Simulation summary

r2SCAN+rVV10 run on H-passivated Ge(111), reaction GeH4(g) + H* → GeH3* + H2(g) (exchange with a surface group; the molecule's Ge atom gives one of its own H atoms to the leaving group, and takes the surface's) at a surface Ge atom, 1.25 nm² cell (remark: not checked against measurements) finished: binding energy before reaction (negative if bound) = -0.12 eV, energy of the separated products relative to the separated reactants = -0.43 eV, reaction energy ΔE, separated reactants → adsorbed products (before desorption) = -0.45 eV, desorption energy of the gaseous product = 0.02 eV
RPBE//r2SCAN+rVV10 run on glassy AlOF, ligand transfer F* + Zn(C2H5)2 → C2H5* + ZnF(C2H5), which hands C2H5 to a top Al atom (originally bonded to 4 F and 2 O), 1.39 nm² cell (remark: not checked against measurements; one site of one small amorphous model; the starting site has a lower form) finished: initial-state adsorption energy E_ads (negative values indicate binding) = 0.57 eV, reaction energy before product desorption, relative to the separated reactants = 1.62 eV, energy change of reaction at infinite separation of reactants and products, using the lowest-energy form of the surface found = 1.45 eV
rev-vdW-DF2//r2SCAN+rVV10 run on LaF3(0001) facet, ligand transfer F* + BBr3 → Br* + BFBr2, which hands Br to a top La atom (originally bonded to 9 F), 1.33 nm² cell (remark: not checked against measurements) finished: initial-state adsorption energy E_ads (negative values indicate binding) = -1.17 eV, ΔE (separated reactants → separated products) = -0.79 eV, reaction energy before product desorption, relative to the separated reactants = -1.81 eV, product desorption energy = 1.02 eV
RPBE//r2SCAN+rVV10 run on otherwise clean InN(11-20), reaction NH3(g) + C2H5* → NH2* + C2H6(g) (exchange with a surface group; the molecule's H atom bonds to the surface group's C atom, and the rest of the molecule stays on the surface) at a surface In atom, a neighbouring N bears H, 1.40 nm² cell (remark: not checked against measurements) finished: binding energy before reaction (negative if bound) = -0.98 eV, energy of the separated products relative to the separated reactants = 0.01 eV, overall reaction energy at the best site found, separated reactants to separated products = -0.45 eV, reaction energy ΔE, separated reactants → adsorbed products (before desorption) = 0.20 eV, desorption energy of the gaseous product = -0.19 eV
rev-vdW-DF2//r2SCAN+rVV10 run on 3C-SiC(001)-2×1 with the rest of the surface covered by H, reaction SiHCl3(g) → SiHCl2* + Cl* (dissociative adsorption) at the two atoms of one dimer (bare Si and bare Si), 1.52 nm² cell (remark: not checked against measurements) finished: binding energy before reaction (negative if bound) = -0.47 eV, energy of reaction, from isolated reactants to product = -2.68 eV
RPBE//r2SCAN+rVV10 run on clean GaN(10-10) surface, reaction PH3(g) → PH2* + H* (dissociative adsorption; PH2 goes to the Ga atom and H to the N atom) at two bonded surface atoms (bare Ga and bare N), 1.32 nm² cell (remark: not checked against measurements) finished: binding energy before reaction (negative if bound) = -0.42 eV, energy of reaction, from isolated reactants to product = -1.76 eV
r2SCAN+rVV10 run on clean GaAs(110) surface, reaction Zn(C2H5)2(g) → ZnC2H5* + C2H5* (dissociative adsorption; ZnC2H5 goes to the As atom and C2H5 to the Ga atom) at two top atoms that face each other across a trough (bare Ga and bare As), 1.35 nm² cell (remark: not checked against measurements) finished: binding energy before reaction (negative if bound) = -1.00 eV, energy of reaction, from isolated reactants to product = -1.16 eV
HSE06-D3(BJ)//r2SCAN+rVV10 run on α-cristobalite SiO2(101) surface with 4.9 single silanols/nm², etch step (*O)3Si(CH3) + Cl(g) → (*O)3Si(CH2•) + HCl(g) (Cl• taking H), 1.63 nm² cell (remark: not checked against measurements; without the halogen atom's spin-orbit coupling) finished: binding energy of the reactant to the surface (negative if bound) = -0.27 eV, ΔE_rxn with reactants and products at infinite separation = 0.05 eV
RPBE//r2SCAN+rVV10 run on β-Si3N4(0001) with 6.0 F and 6.0 NH per nm², etch step (*N)SiF3 + CH3F(g) → *N(CH3) + SiF4(g) (CH3F breaking the last Si-N back bond; once the site has reacted with 2 HF), 1.50 nm² cell (remark: not checked against measurements) finished: binding energy of the reactant to the surface (negative if bound) = 0.06 eV, ΔE_rxn with reactants and products at infinite separation = -1.02 eV, energy of the adsorbed products relative to the separated reactants = -0.84 eV, desorption energy of the gas-phase product = -0.18 eV
r2SCAN+rVV10 run on Si0.5Ge0.5(100)-(2×1), with one H on each dimer atom, etch step (*GeH)(*Si)2SiH + HF(g) → (*Si)2SiHF + *GeH2 (HF breaking the Si-Ge dimer bond), at the Si that starts bonded to H at 1.49, Si at 2.35, Si at 2.36 and Ge at 2.46 Å, whose 2.46 Å bond breaks, 1.22 nm² cell (remark: not checked against measurements; one random arrangement of the alloy) finished: binding energy of the reactant to the surface (negative if bound) = -0.24 eV
HSE06-D3(BJ)//r2SCAN+rVV10 run on BaF2(111), ligand transfer F* + BCl3 → Cl* + BFCl2, which hands Cl to a top Ba atom (originally bonded to 7 F), 1.48 nm² cell (remark: not checked against measurements) finished: initial-state adsorption energy E_ads (negative values indicate binding) = -1.78 eV, ΔE (separated reactants → separated products) = -0.99 eV, reaction energy before product desorption, relative to the separated reactants = -1.39 eV, product desorption energy = 0.40 eV
r2SCAN+rVV10 run on H-covered (110) surface of diamond, reaction NH2(g) + H* → NH3(g) (abstraction by a radical) at a surface C atom, 1.07 nm² cell (remark: not checked against measurements) finished: binding energy before reaction (negative if bound) = -0.20 eV, energy of the separated products relative to the separated reactants = -0.63 eV, reaction energy ΔE, separated reactants → adsorbed products (before desorption) = -0.87 eV, desorption energy of the gaseous product = 0.24 eV
ωB97M-V//r2SCAN+rVV10 run on clean InP(110) surface, reaction CBr4(g) → CBr3* + Br* (dissociative adsorption; CBr3 goes to the P atom and Br to the In atom) at two bonded surface atoms (bare In and bare P), 1.47 nm² cell (remark: not checked against measurements) finished: binding energy before reaction (negative if bound) = -0.51 eV, energy of reaction, from isolated reactants to product = -2.77 eV
ωB97M-V//r2SCAN+rVV10 run on OH-terminated α-Al2O3(0001) with a bridging-OH coverage of 15.3 per nm², reaction O-AlMe(OiPr)* + H2O2 → O-Al(OMe)(OiPr)* + H2O (oxidant's insertion; following O-H* + AlMe2(OiPr) → O-AlMe(OiPr)* + CH4; the grafted Al is bonded to one O and one OH of the surface), 1.37 nm² cell (remark: not checked against measurements) finished: binding energy before reaction (negative if bound) = -0.94 eV, energy of the separated products relative to the separated reactants = -4.00 eV, reaction energy ΔE, separated reactants → adsorbed products (before desorption) = -4.69 eV, desorption energy of the gaseous product = 0.69 eV
rev-vdW-DF2//r2SCAN+rVV10 run on a-Si2N2O with coverages of 1.7 nm⁻² for NH2, 3.4 nm⁻² for OH and 3.4 nm⁻² for NH, etch step (*NH)2(*O)Si(OH) + HCl(g) → (*NH)2(*O)SiCl + H2O(g) (HCl replacing OH), at the Si that starts bonded to O at 1.62, O at 1.66, N at 1.70 and N at 1.73 Å, whose 1.62 Å bond breaks, 1.18 nm² cell (remark: not checked against measurements; a proton is already shared or passed in the adsorbed state; one patch of a glass that a learned potential made; one site of one small amorphous model; the surface is metastable, as it has a lower form) finished: binding energy of the reactant to the surface (negative if bound) = -0.79 eV
RPBE//r2SCAN+rVV10 run on bare θ-TaN(0001), Ta-terminated, etch step NF3(g) → 2 F (each on 3 Ta) + NF (on 3 Ta) (NF3 breaking its N-F bond), 0.89 nm² cell (remark: not checked against measurements; its electronic state is in doubt; the surface is metastable, as it has a lower form) finished: initial-state adsorption energy E_ads (negative values indicate binding) = 0.19 eV, reaction energy referenced to the separated reactants = -9.88 eV
r2SCAN+rVV10 run on hydroxylated monoclinic HfO2(-111) surface bearing 2.3 terminal OH and 2.3 bridging OH per nm², reaction O-H* + SnBr4 → O-SnBr3* + HBr (first ligand exchange), 1.31 nm² cell (remark: not checked against measurements) finished: initial-state adsorption energy ΔE_ads (negative if energetically favourable) = -1.73 eV, reaction energy with reactants and products at infinite separation = -0.51 eV, reaction energy ΔE at the best site sampled, with reactants and products at infinite separation = -0.61 eV, ΔE (separated reactants → adsorbed products, before desorption) = -1.14 eV, desorption energy of the gas-phase product = 0.63 eV
rev-vdW-DF2//r2SCAN+rVV10 run on hydroxylated (111) surface of bixbyite-type In2O3, bearing 3.4 bridging OH groups per square nanometre, reaction O-InMe2* + H2O2 → O-InMe(OMe)* + H2O (oxidant's insertion; following O-H* + InMe3 → O-InMe2* + CH4; the grafted In is bonded to one O and one OH of the surface), 1.78 nm² cell (remark: not checked against measurements) finished: binding energy before reaction (negative if bound) = -1.30 eV, overall reaction energy at the best site found, separated reactants to separated products = -3.19 eV
HSE06-D3(BJ)//r2SCAN+rVV10 run on hydroxylated hexagonal La2O3(0001), with 10.0 OH per nm², reaction O-H* + Zr(NMe2)4 → O-Zr(NMe2)3* + HNMe2 (first ligand exchange), 1.20 nm² cell (remark: not checked against measurements) finished: binding energy before reaction (negative if bound) = -2.29 eV, energy of the separated products relative to the separated reactants = -2.61 eV, overall reaction energy at the best site found, separated reactants to separated products = -2.62 eV, reaction energy ΔE, separated reactants → adsorbed products (before desorption) = -2.35 eV
r2SCAN+rVV10 run on TiN(111), with a full layer of NH in the places of the next N, reaction N-H* + Sn(NMe2)4 → N-Sn(NMe2)3* + HNMe2 (first ligand exchange), 0.93 nm² cell (remark: not checked against measurements; a structure isn't fully relaxed) finished: binding energy before reaction (negative if bound) = -0.88 eV
ωB97M-V//r2SCAN+rVV10 run on MgCl2(10-14), ligand transfer Cl* + Htfac → tfac* + HCl (tfac = trifluoroacetylacetonate), which hands tfac to a top Mg atom (originally bonded to 5 Cl), 1.56 nm² cell (remark: not checked against measurements) finished: initial-state adsorption energy E_ads (negative values indicate binding) = -1.14 eV, ΔE (separated reactants → separated products) = -0.20 eV, reaction energy before product desorption, relative to the separated reactants = 0.12 eV
RPBE//r2SCAN+rVV10 run on TiO2 (rutile, P4₂/mnm, clean (110) surface), etch step *TiF + HF(g) → *TiF-F + H (on 1 O) (HF splitting its H-F bond; once the site has reacted with 1 HF), 1.15 nm² cell (remark: not checked against measurements; sensitive to the slab's thickness) finished: initial-state adsorption energy E_ads (negative values indicate binding) = -0.22 eV, reaction energy referenced to the separated reactants = -0.05 eV
HSE06-D3(BJ)//r2SCAN+rVV10 run on α-AlF3(01-12) with one extra AlF3 formula unit, ligand transfer F* + Ga(NMe2)3 → NMe2* + GaF(NMe2)2, which hands NMe2 to the added Al atom (originally bonded to 5 F), 1.92 nm² cell (remark: not checked against measurements) finished: initial-state adsorption energy E_ads (negative values indicate binding) = -2.11 eV, reaction energy before product desorption, relative to the separated reactants = -2.14 eV, energy change of reaction at infinite separation of reactants and products, using the lowest-energy form of the surface found = -0.37 eV
rev-vdW-DF2//r2SCAN+rVV10 run on HfF4(100) facet, ligand transfer F* + GaCl3 → Cl* + GaFCl2, which hands Cl to a top Hf atom (originally bonded to 6 F), 1.52 nm² cell (remark: not checked against measurements) finished: initial-state adsorption energy E_ads (negative values indicate binding) = -0.98 eV, ΔE (separated reactants → separated products) = 0.59 eV, reaction energy before product desorption, relative to the separated reactants = -0.57 eV, product desorption energy = 1.17 eV
HSE06-D3(BJ)//r2SCAN+rVV10 run on (110) surface of GaP, otherwise clean, reaction PH3(g) + Cl* → PH2* + HCl(g) (exchange with a surface group; the molecule's H atom bonds to the surface group's Cl atom, and the rest of the molecule stays on the surface) at a surface Ga atom, a neighbouring P bears H, 1.25 nm² cell (remark: not checked against measurements) finished: initial-state adsorption energy ΔE_ads (negative if energetically favourable) = -1.29 eV, reaction energy with reactants and products at infinite separation = 0.90 eV, ΔE (separated reactants → adsorbed products, before desorption) = 0.42 eV, desorption energy of the gas-phase product = 0.48 eV
RPBE//r2SCAN+rVV10 run on otherwise H-terminated Si(110), reaction H2O(g) → OH* + H* (dissociative adsorption) at two top atoms that face each other across a trough (bare Si and bare Si), 1.25 nm² cell (remark: not checked against measurements) finished: binding energy before reaction (negative if bound) = 0.02 eV, energy of reaction, from isolated reactants to product = -2.39 eV
rev-vdW-DF2//r2SCAN+rVV10 run on O-precovered W(110) (0.5 ML, 3-fold hollows, 2×1 overlayer), reaction H2S → SH* + H* (dissociative adsorption), 1.13 nm² cell (remark: not checked against measurements) finished: binding energy before reaction (negative if bound) = -0.70 eV, energy of reaction, from isolated reactants to product = -1.87 eV, reaction energy for the lowest-energy site found, from separated reactants to product = -1.93 eV
ωB97M-V//r2SCAN+rVV10 run on otherwise clean AlN(10-10), reaction GaCl3(g) + NH2* → NH(GaCl2)* + HCl(g) (exchange with a surface group; the two bonds swap partners) at a surface Al atom, a neighbouring N bears H, 1.23 nm² cell (remark: not checked against measurements; the reference surface relaxed to a lower form; the surface rearranged as it relaxed) finished: binding energy before reaction (negative if bound) = -3.90 eV, energy of the separated products relative to the separated reactants = -1.25 eV
HSE06-D3(BJ)//r2SCAN+rVV10 run on α-MoO3 (010), clean surface, ligand transfer O* + POCl3 → O-POCl2* + Cl*, which hands Cl to a top Mo atom (originally bonded to 6 O), 1.29 nm² cell (remark: not checked against measurements; the slab may be too thin) finished: initial-state adsorption energy E_ads (negative values indicate binding) = -0.54 eV, reaction energy referenced to the separated reactants = 0.19 eV
HSE06-D3(BJ)//r2SCAN+rVV10 run on amorphous Ta2O5 with 4.7 OH per nm², etch step HBr(g) → Br (held as an anion, near the surface but with no covalent bond to it) + H (on 1 O) (HBr splitting its H-Br bond, starting over Ta and O), 1.27 nm² cell (remark: not checked against measurements; one patch of a glass that a learned potential made; the surface is metastable, as it has a lower form) finished: binding energy of the reactant to the surface (negative if bound) = -0.52 eV, ΔE_rxn from isolated reactants to product = -1.05 eV
rev-vdW-DF2//r2SCAN+rVV10 run on hydroxylated monoclinic ZrO2(-111), with 4.5 bridging OH per nm², reaction O-Zr(OMe)3* + H2O → O-Zr(OH)(OMe)2* + MeOH (co-reactant's ligand exchange; following O-H* + Zr(OMe)4 → O-Zr(OMe)3* + MeOH; the grafted Zr is bonded to two O of the surface), 1.33 nm² cell (remark: not checked against measurements) finished: initial-state adsorption energy ΔE_ads (negative if energetically favourable) = -1.03 eV, reaction energy with reactants and products at infinite separation = 0.15 eV, reaction energy ΔE at the best site sampled, with reactants and products at infinite separation = 0.11 eV, ΔE (separated reactants → adsorbed products, before desorption) = -0.47 eV, desorption energy of the gas-phase product = 0.62 eV
ωB97M-V//r2SCAN+rVV10 run on MgF2(110) facet, ligand transfer F* + SiCl(CH3)3 → Cl* + SiF(CH3)3, which hands Cl to a top Mg atom (originally bonded to 5 F), 1.58 nm² cell (remark: not checked against measurements) finished: initial-state adsorption energy E_ads (negative values indicate binding) = -1.02 eV, reaction energy before product desorption, relative to the separated reactants = -0.71 eV